{"formula": "Pt₇Sc", "sg": "Fm3̄m", "case": "Va_Pt⁰", "xc": "r2SCAN with the RPA's correction", "RPA-corrected platinum vacancy formation energy [eV]": 1.48}
{"formula": "α-lead dioxide", "case": "(110) slab", "xc": "r2SCAN+rVV10", "E_surf [J m⁻²]": 1.1}
{"formula": "SrBa₂Si₄", "sg": "P4₂/mnm", "case": "(111) slab", "xc": "r²SCAN", "non-dissociative NH₃ adsorption energy with the r2SCAN functional [eV]": -0.78}
{"formula": "nickel tungstate (NiWO₄)", "sg": "P4̄2₁m", "xc": "r2SCAN+U", "density [g cm⁻³]": 7.85, "decomposition energy (negative if stable) [meV per atom]": 38}
{"formula": "Zn3Sn(CN2)4", "sg": "C2", "xc": "r²SCAN", "net magnetization [μB/atom]": 0.0}
{"formula": "dizirconium silicide (Zr₂Si)", "sg": "I4/mcm", "case": "(112) slab", "xc": "r²SCAN", "E_surf [J m⁻²]": 2.1}
{"formula": "AlVSiO6", "sg": "I-42d", "xc": "HSE06", "calculated min. direct gap [eV]": 3.25}
{"formula": "AlNiY", "sg": "Pnma", "case": "(101) slab", "xc": "RPBE", "remark": "on (101), next to Al, Ni and Y", "RPBE dissociative adsorption energy of N₂ (adjacent fragments) [eV]": -1.77}
{"formula": "PtPdS₂", "sg": "P4₂/m", "case": "Hᵢ", "xc": "r2SCAN+rVV10, against HSE06's band edges", "E_f(H_i⁺, EF = E_VBM) [eV]": -0.11}
{"formula": "Ti₅NaO₄", "sg": "R3̄m", "xc": "r2SCAN+rVV10", "net magnetization [μB/atom]": 0.0}
{"formula": "Rb2PbS3", "sg": "C2/m", "xc": "r²SCAN", "density [g cm⁻³]": 3.80, "decomposition energy (negative if stable) [meV per atom]": 62, "cohesive energy (E_coh) [eV per atom]": 3.09}
{"formula": "Ga3P6N13", "sg": "R3m", "case": "(0001) surface", "xc": "r²SCAN", "remark": "may be polar", "E_surf [J m⁻²]": 1.9}
{"formula": "Ru₂PrSi₂", "sg": "P4/nmm", "xc": "r²SCAN", "volume per atom [Å³/atom]": 17}
{"formula": "Mg₂₄Cs₂Te₂₅", "sg": "I4̄m2", "xc": "r2SCAN+rVV10", "net magnetization [μB/atom]": 0.0}
{"formula": "InMg₄SbTe₄", "sg": "Imm2", "case": "carriers: holes", "xc": "HSE06 with spin-orbit coupling where it matters, at 300 K", "HSE06 density-of-states hole mass mdh [m0]": 0.94}
{"formula": "InBi₂Y₅S₁₂", "sg": "C2/c", "xc": "an optimally tuned hybrid with spin-orbit coupling", "calculated Eg [eV]": 2.4}
{"formula": "ThB₄O₈", "sg": "C2/c", "case": "(310) slab", "xc": "r²SCAN", "E_surf [J m⁻²]": 1.0}
{"formula": "AlZn₃Mg₁₂Se₁₆", "sg": "R3m", "xc": "r²SCAN", "volume per atom [Å³/atom]": 26}
{"formula": "AgAuSe4", "sg": "P21/m", "xc": "r2SCAN+rVV10", "remark": "without spin-orbit coupling", "calculated Eg [eV]": 0.0}
{"formula": "Sn₈In₃₁AgS₃₂", "sg": "R3", "xc": "HSEsol", "net magnetization [μB/atom]": 0.0}
{"formula": "Zr₂KOTe₂", "sg": "P4/mmm", "xc": "r2SCAN+rVV10", "net magnetization [μB/atom]": 0.0}
{"formula": "ZnGa2SnAs4", "sg": "I-42m", "xc": "r2SCAN+rVV10", "modulus of rigidity [GPa]": 41, "tensile modulus [GPa]": 103}
{"formula": "RuSn2H6", "sg": "Fm-3m", "xc": "HSE06", "calculated Eg [eV]": 1.0}
{"formula": "Si₅As₆O₂₅", "sg": "R3", "xc": "DD-r2SCANH with spin-orbit coupling", "calculated Eg [eV]": 7.0}
{"formula": "gamma-triphosphorus pentanitride", "sg": "Imm2", "xc": "r2SCAN+rVV10", "modulus of rigidity [GPa]": 134, "tensile modulus [GPa]": 310}
{"formula": "HfZr2N4", "sg": "I-42d", "case": "(312) surface", "xc": "r²SCAN", "E_surf [J m⁻²]": 2.0}
{"formula": "Zr₅ScN₄", "sg": "C2/m", "xc": "r²SCAN", "density [g cm⁻³]": 6.38, "decomposition energy (negative if stable) [meV per atom]": 66, "cohesive energy (E_coh) [eV per atom]": 6.77, "density of states at the Fermi level [per eV per atom]": 0.39}
{"formula": "Y₂TeO₆", "sg": "P2₁2₁2₁", "xc": "HSE06", "calculated min. direct gap [eV]": 5.43, "density [g cm⁻³]": 5.64, "decomposition energy (negative if stable) [meV per atom]": -126}
{"formula": "In₃Mg₂Cu₃Si₄S₁₆", "sg": "P4̄", "xc": "r²SCAN", "density [g cm⁻³]": 3.23, "decomposition energy (negative if stable) [meV per atom]": 16, "cohesive energy (E_coh) [eV per atom]": 3.99}
{"formula": "barium diselenide (BaSe₂)", "sg": "C2/c", "xc": "r2SCAN+rVV10", "weighted surface energy of the Wulff shape [J m⁻²]": 0.42, "area fraction of the dominant facet family in the Wulff shape [%]": 55, "flatness of the equilibrium crystal habit": 1.24, "elongation of the Wulff polyhedron": 1.04, "Wulff crystal sphericity": 0.84, "formation energy ΔEf for a 5 nm crystallite [eV per atom]": -1.508}
{"formula": "TaTl₃O₄", "sg": "Imm2", "xc": "r²SCAN", "remark": "with spin-orbit coupling", "decomposition energy (negative if stable) [meV per atom]": 46}
{"formula": "bismuth oxide (Bi₂O₃)", "sg": "Pccn", "xc": "the study of doping limits (r2SCAN, against HSE06's band edges)", "n-type Fermi-level pinning position below the conduction band edge [eV]": 0.51, "VBM-referenced Fermi energy at the hole-doping limit [eV]": 1.18}